Calculated properties

Within r²SCAN on HSE06 geometries, a pair made of scandium at the gallium position and a gallium vacancy defect in wurtzite GaN (charge 0, spin 3/2, about Cs symmetry, nucleus: N with 3 Ga at 1.94 to 1.95 Å, 3.61 Å from the atom with the most spin) (remark: in a test radical the isotropic part was over 25% off the all-electron value) is found to have an isotropic hyperfine parameter A_iso of ¹⁴N of 19.4 MHz and a ¹⁴N anisotropic hyperfine constant b (A∥ = a + 2b) of 11.8 MHz.